Computed values

crystal; space group; system; theory; remark; result
FeGaO4 (iron gallium oxide); P2_1/c, no. 14; lattice parameters set to RuGaO4 values; PBEsol; -; "density of states within about 0.4 eV of the Fermi level 0.368 states/eV per atom; spin polarisation near the Fermi level -28.67 %; largest spin moment on one atom 2.139 μB"
PbCu2O3 (lead copper oxide); Pmmn, no. 59; -; PBEsol; -; density of states within about 0.4 eV of the Fermi level 0.329 states/eV per atom
intermetallic TaVPt2; P4/mmm, no. 123; lattice parameters set to VCrPt2 values; HLE17; -; density of states within about 0.4 eV of the Fermi level 0.787 states/eV per atom
SrMg2SnGe (strontium magnesium tin germanide); I4mm, no. 107; -; optB88-vdW; doubtful: the average over energy may be far from the value at the Fermi level itself, and can even change the other way; density of states within about 0.4 eV of the Fermi level 0.332 states/eV per atom
InGa2Se4 (indium gallium selenide); Pm, no. 6; -; rev-vdW-DF2; -; density of states within about 0.4 eV of the Fermi level 0.188 states/eV per atom
cobalt(II) selenide; Fm-3m, no. 225; -; LDA; -; "density of states within about 0.4 eV of the Fermi level 1.433 states/eV per atom; highest zone-centre vibration of the computed cell 201.6 cm⁻¹"
WPt2Cd; P4/mmm; -; r2SCAN; -; density of states within about 0.4 eV of the Fermi level 0.473 states/eV per atom
intermetallic Ni9AuSn2; P4/mmm, no. 123; -; MVS; -; "density of states within about 0.4 eV of the Fermi level 1.010 states/eV per atom; spin polarisation near the Fermi level -51.63 %; largest spin moment on one atom 0.653 μB"